rev-vdW-DF2 gives AbA/BcB/CaC/AcA-stacked 4-layer WS2 (atomic planes listed from the bottom, A/B/C for anions and a/b/c for cations) (remark: not checked against measurements) a lattice constant a (taken from the isolated layer and kept fixed) of 3.170 Å, a per-interface interlayer cohesive energy of 22.62 meV/Å^2, a potential step (top vacuum minus bottom vacuum) of -122.3 mV and a P_2D (out of plane, positive upward) of -1.083 pC/m. PBEsol (partly with r2SCAN force constants) + T-matrix and Boltzmann transport predicts that a W-for-Ga substitution in beta-gallium sesquioxide (q = +3 defects on Ga(oct) sites at 1E20/cm³, excl. free-carrier scattering) (remark: the same calculation in r2SCAN missed its lab check on dopants that give free carriers; the defect's scattering is probably a little low; the change in the bonds probably reaches beyond the atoms calculated) has an average phonon-defect scattering rate at 1.5 THz due to force-constant changes only of 150 ns⁻¹, an average phonon-defect scattering rate at 2 THz due to force-constant changes only of 230 ns⁻¹, an average phonon-defect scattering rate at 3 THz due to force-constant changes only of 160 ns⁻¹, an average phonon-defect scattering rate at 4 THz due to force-constant changes only of 130 ns⁻¹ and an average phonon-defect scattering rate at 6 THz due to force-constant changes only of 130 ns⁻¹. DFT-PBEsol gives the band of the Ge-H stretch of GeH bonded to three Ge (4 modes per cell) at the reacting site after the step Ge-H* + Hf(NEtMe)4 → Ge-Hf(NEtMe)3* + HNEtMe on Ge(100)-(2×1), with one H on each dimer atom (1.3 nm² cell) (remark: not checked against measurements; the product may have lower forms; rough, from few k-points) an infrared band strength per cell, summed over the two in-plane axes of 270 km/mol. r2SCAN+rVV10 on rescaled rev-vdW-DF2 geometries gives Ga in place of one Al atom 2.1 Å below the Al/Ru-terminated RuAl(110) surface (remark: the same calculation in rev-vdW-DF2 missed its lab check on pure metals; the slab may have a lower magnetic state) an E_form(Ga_Al) with respect to GaH3(g) − 3/2 H2(g) and solid Al of -0.83 eV and a solute segregation energy (zero at the corresponding site 4.2 Å deep, negative where this site is more stable) of 0.03 eV.